Computed values

Formula; Method; Remark; Gibbs adsorption energy within the harmonic approximation at 200 °C and 10 Pa [eV]; Gibbs adsorption energy within the harmonic approximation at 300 °C and 10 Pa [eV]; Gibbs adsorption energy within the harmonic approximation at 400 °C and 10 Pa [eV]
AlH3(N(CH3)3) adsorbed on Al/Cu-terminated θ-CuAl2(101); rev-vdW-DF2; "this method missed its lab check on binding energies; a bond is so stretched that an adsorbate may be little more than its pieces"; 0.13; 0.40; 0.66
Ni(PF3)4 adspecies on the Al termination of NiAl(100); r2SCAN+rVV10//rev-vdW-DF2; "the same calculation in rev-vdW-DF2 missed its lab check on binding energies; some starts fell apart, so it may be short-lived"; 0.83; 1.09; 1.34
C2H2 adsorbed on Rh(100); rev-vdW-DF2; this method missed its lab check on binding energies; -2.11; -1.85; -1.60